{"formula": "scandium ruthenium boride ScRuB", "sg": "P31m", "case": "neutral ruthenium vacancy defect, 27-atom cell, from the pure elements", "xc": "PET-OMat-S (machine-learned potential)", "defect formation energy [eV]": 2.1}
{"formula": "Hf3TiS8", "sg": "P2/m", "case": "neutral S vacancy (site 1 of 4), 24-atom cell, from the pure elements", "xc": "r²SCAN+D3(BJ)", "remark": "doubtful", "defect formation energy [eV]": 3.9}
{"formula": "GeSiO4", "sg": "Cmmm", "case": "neutral oxygen vacancy defect (next to 2 Ge and 1 Si), under -1.5% of biaxial strain in the (001) plane ({001} on the underlying tetragonal axes), 24-atom cell, from the pure elements", "xc": "RPBE", "remark": "doubtful: it includes the strain energy of another functional's geometry", "defect formation energy [eV]": 4.0}
{"formula": "SrAl2Si2", "sg": "P-3m1", "case": "neutral Sr interstitial, 45-atom cell, from the pure elements", "xc": "GGA-PBE", "defect formation energy [eV]": 1.5}
{"formula": "NbW3S5Se3", "sg": "Cm", "case": "neutral selenium on the sulfur site (site 2 of 5), 24-atom cell, from the pure elements", "xc": "rev-vdW-DF2", "remark": "doubtful: it includes the strain energy of another functional's geometry", "defect formation energy [eV]": 0.7}
{"formula": "In3Ga2P3As2", "sg": "Cm", "case": "neutral phosphorus on the arsenic site (site 1 of 2), 30-atom cell, from the pure elements", "xc": "GGA-PBE", "defect formation energy [eV]": -0.1}
{"formula": "In3As2Sb", "sg": "P3m1", "case": "neutral arsenic vacancy defect (site 1 of 4), 36-atom cell, from the pure elements", "xc": "SevenNet-l3i5+D3(BJ) (machine-learned potential)", "defect formation energy [eV]": 1.9}
{"formula": "NbW3S4Se4", "sg": "P3m1", "case": "neutral niobium on the tungsten site (site 2 of 3), 36-atom cell, from the pure elements", "xc": "PBE+D3(BJ)", "defect formation energy [eV]": -0.8}
{"formula": "Ca2AsH", "sg": "P4/mmm", "case": "neutral As vacancy, 32-atom cell, from the pure elements", "xc": "MACE-MPA-0 (machine-learned potential)", "defect formation energy [eV]": 3.6}
{"formula": "marcasite-type RuSb2", "sg": "Pnnm", "case": "neutral Sb-on-Ru antisite, under +0.8% of biaxial strain in the (001) plane, 24-atom cell, Ru-rich", "xc": "PET-OMat-S (machine-learned potential)", "defect formation energy [eV]": 2.8}
{"formula": "cesium rubidium zirconium chloride CsRbZrCl6", "sg": "F-43m", "case": "neutral cesium vacancy defect, 36-atom cell, from the pure elements", "xc": "GGA-PBEsol", "remark": "doubtful: it includes the strain energy of another functional's geometry", "defect formation energy [eV]": 5.7}
{"formula": "w-aluminum nitride", "case": "neutral aluminum vacancy defect, 36-atom cell, Al-rich", "xc": "MACE-MPA-0 (machine-learned potential)", "defect formation energy [eV]": 8.4}
{"formula": "Na3SbO3", "sg": "I-43m", "case": "neutral antimony vacancy defect, 28-atom cell, from the pure elements", "xc": "GGA-PBEsol", "defect formation energy [eV]": 8.0}
{"formula": "Sb2Se2Te", "case": "neutral selenium vacancy defect (6-fold site) in a sheet, under -1.5% of biaxial strain in its plane, 35-atom cell, from the pure elements", "xc": "WC", "remark": "doubtful: it includes the strain energy of another functional's geometry", "defect formation energy [eV]": 2.2}
{"formula": "Si (silicon)", "sg": "Ia-3", "case": "neutral oxygen interstitial, 32-atom cell, from the pure elements", "xc": "SevenNet-0 (machine-learned potential)", "defect formation energy [eV]": -2.9}
{"formula": "TaW2Mo2N5", "sg": "P-6m2", "case": "neutral Mo vacancy, 40-atom cell, from the pure elements", "xc": "PET-MAD-S 1.6 (machine-learned potential)", "defect formation energy [eV]": -1.1}
{"formula": "LaB6 (lanthanum hexaboride)", "sg": "Pm-3m", "case": "neutral lanthanum interstitial, 28-atom cell, B-rich", "xc": "r²SCAN", "defect formation energy [eV]": 15.9}
{"formula": "MgInAlO4", "sg": "Imma", "case": "neutral Al-on-In antisite, 28-atom cell, from the pure elements", "xc": "r²SCAN+D3(BJ)", "remark": "doubtful: it includes the strain energy of another functional's geometry", "defect formation energy [eV]": -4.0}
{"formula": "magnesium zinc sulfide Mg3Zn5S8", "sg": "Pm", "case": "neutral sulfur vacancy defect (site 6 of 8), 32-atom cell, from the pure elements", "xc": "LDA", "remark": "doubtful: it includes the strain energy of another functional's geometry", "defect formation energy [eV]": 4.3}
{"formula": "ruthenium iridium oxide RuIr3O8", "sg": "Cmmm", "case": "neutral oxygen vacancy defect (site 2 of 3), 24-atom cell, from the pure elements", "xc": "GGA-PBEsol", "remark": "doubtful: it includes the strain energy of another functional's geometry", "defect formation energy [eV]": 3.8}
{"formula": "zinc-blende indium antimonide", "sg": "F-43m", "case": "neutral indium interstitial, 32-atom cell, Sb-rich", "xc": "GGA-PBEsol", "remark": "doubtful", "defect formation energy [eV]": 1.3}
{"formula": "Cd2SSe", "sg": "P3m1", "case": "neutral sulfur interstitial, 36-atom cell, from the pure elements", "xc": "r²SCAN", "defect formation energy [eV]": 1.4}
{"formula": "Ge3Si11", "sg": "R3m", "case": "neutral germanium vacancy defect (next to 3 Ge and 1 Si), 42-atom cell, Ge-rich", "xc": "GGA-PBEsol", "defect formation energy [eV]": 2.2}
{"formula": "AuSb2GaTe5", "sg": "P3m1", "case": "neutral tellurium vacancy defect (site 4 of 5), 36-atom cell, from the pure elements", "xc": "PET-OMat-S (machine-learned potential)", "remark": "doubtful: it includes the strain energy of another functional's geometry", "defect formation energy [eV]": 1.1}
{"formula": "CuAl4 intermetallic", "sg": "Immm", "case": "neutral aluminum vacancy defect (next to 8 Al and 4 Cu), 35-atom cell, Al-rich", "xc": "r²SCAN", "remark": "doubtful: it includes the strain energy of another functional's geometry", "defect formation energy [eV]": 0.5}
{"formula": "molybdenum vanadium sulfide MoVS4", "sg": "P-3m1", "case": "neutral sulfur vacancy defect (site 4 of 4), 48-atom cell, from the pure elements", "xc": "r²SCAN+D3(BJ)-ATM", "remark": "doubtful: it includes the strain energy of another functional's geometry", "defect formation energy [eV]": 3.2}
{"formula": "NbSi3C4", "sg": "P3m1", "case": "neutral carbon vacancy defect (site 2 of 4), 32-atom cell, from the pure elements", "xc": "r²SCAN", "defect formation energy [eV]": 2.8}
{"formula": "In3AlO6", "sg": "R3", "case": "neutral In vacancy (site 3 of 3), 40-atom cell, from the pure elements", "xc": "GGA-PBE", "defect formation energy [eV]": 7.8}
{"formula": "BaTe2", "sg": "I4/mcm", "case": "neutral Ba vacancy, 24-atom cell, Ba-rich", "xc": "PBE+D4", "remark": "doubtful: it includes the strain energy of another functional's geometry", "defect formation energy [eV]": 4.2}
{"formula": "aluminum gallium nitride Al4GaN5", "sg": "R3m", "case": "neutral gallium on the aluminum site (site 2 of 4), 40-atom cell, from the pure elements", "xc": "r²SCAN", "remark": "doubtful: it includes the strain energy of another functional's geometry", "defect formation energy [eV]": 2.0}
{"formula": "strontium hafnium tin oxide Sr2HfSnO6", "sg": "C2/m", "case": "neutral strontium vacancy defect, 30-atom cell, from the pure elements", "xc": "MACE-MPA-0 (machine-learned potential)", "defect formation energy [eV]": 7.9}
{"formula": "GeSe2 (germanium diselenide)", "sg": "I-42d", "case": "neutral oxygen interstitial, 24-atom cell, Ge-rich", "xc": "LDA", "remark": "doubtful: it relaxed to a cell whose proportions differ from the given one's by over 8%", "defect formation energy [eV]": -0.9}